Computed values

At the PBEsol, harmonic level, Zn3BeTe4 [P-43m] (element: Te) shows a PBEsol rms displacement of Te along one axis at 298 K of 0.1019 angstrom.